DFT results

## intermetallic LaHg2Cd [Fm-3m]
r²SCAN results
absorption cross section per unit volume of a small sphere in water from 400 to 700 nm: 22 μm²/μm³
absorption cross section per unit volume of a small sphere in water from 700 to 1350 nm: 3.2 μm²/μm³

## lithium bismuth copper oxide (LiBiCuO3) [P-1]
r²SCAN results
effective hole mass along a direction 3° from the a axis: 0.38 m₀
hole effective mass along a direction 2° from [01−1]: 8.6 m₀

## intermetallic Ca2NiSn2 [C2/m]
r²SCAN results
formation enthalpy: -0.6 eV/atom

## Eu2CaTeO6 [R-3]
r²SCAN results
calculated VBM–CBM gap: 0.1 eV

## La4SiPBr2 [P2/m]
r2SCAN+rVV10 results
mean imaginary dielectric constant ε₂ due to interband transitions at wavelengths of 800 to 2500 nm: 10

## copper nickel rhodium oxide (Cu3Ni2RhO6) [C2/m]
r2SCAN+U results
K0: 151 GPa

## intermetallic CaIrIn [P-62m]
r²SCAN results
Fermi-level density of states: 0.38 per eV per atom

## vanadium oxide (V3O7) [Pmmn]
r2SCAN+U+rVV10 results
CBM effective mass: 5.90 m₀

## VTi2SbN [Cmcm]
r²SCAN results
Fermi-level density of states: 0.55 per eV per atom

## intermetallic In2Sn3Bi2 [Pnnm]
r2SCAN+rVV10 results
calculated SOC-corrected band gap: 0.00 eV

## Sc2Ru6BC [Fm-3m], 99Ru Mössbauer spectrum
r²SCAN results
Ru isomer shift δ (vs. Ru metal): -0.23 mm/s
quadrupole coupling eQV_zz at the Ru site: -0.84 mm/s
principal component of the electric field gradient at the ruthenium site: -10.9 ×10²¹ V/m²
η of the EFG at Ru: 0.00

## MgRh6Sb4 [P-6m2]
r²SCAN results
volume: 18 Å3/atom

## potassium nickel chloride (K3Ni2Cl7) [I4/mmm]
r2SCAN+U results
energy separation to the next valence band of the same spin: 0.00 eV

## C3H4KN7O [P2_1]
r2SCAN+rVV10 results
pressure derivative of the band gap: -40.2 meV/GPa
calculated hydrostatic deformation potential of the gap (dE_g/dlnV): 0.77 eV
calculated slope of the minimum direct gap vs. ln(V/V0): 0.57 eV
K: 19.1 GPa

## barium iridium oxide (BaIrO2) [Cmcm]
r²SCAN results
calculated density: 8.69 g/cm3

## potassium manganese tin bromide (K3Mn2SnBr9) [P-3m1]
r2SCAN+U+rVV10 results
volume: 33 Å3/atom

## intermetallic Ca2Co3Ga9 [C2/c]
r²SCAN results
Fermi-level density of states: 0.38 per eV per atom

## thallium calcium chloride (Tl3Ca2Cl7) [Cmmm]
r2SCAN+rVV10 results
electron effective mass along [100]: 0.66 m₀
electron mass parallel to the c-axis: 0.67 m₀
me* along b: 1.2 m₀

## Be2InO2(PO4) [C2/c]
r²SCAN results
hole effective mass along c: 0.86 m₀
effective hole mass mh along the reciprocal axis a*: 33 m₀

## lithium thallium cerium selenide (LiTl3Ce2Se6) [C2/m]
r2SCAN+rVV10 results
calculated VBM–CBM gap: 0.6 eV

## CuCa2Ge2Si [Fmmm]
r²SCAN results
formation enthalpy: -0.6 eV/atom

## Sn2SeS3 [Pmn2_1]
HSE06 results
calculated smallest valence-to-conduction band separation at the same k-point: 1.69 eV
calculated SOC-corrected band gap: 1.61 eV
calculated smallest same-k valence-to-conduction gap with SOC: 1.66 eV

## Sr3MgSi2O8 [P-3m1]
r²SCAN results
energy above the convex hull: 6 meV/atom
atomization energy per atom: 6.05 eV/atom
calculated density: 4.40 g/cm3

## TaV2Mo6 [P-1]
r²SCAN results
calculated VBM–CBM gap: 0.0 eV